{"formula": "hexagonal AgBGe", "sg": "P63/mmc, No. 194", "xc": "DFT (PBE)", "N(E) within ~0.2 eV of E_F [states/eV per atom]": 0.154}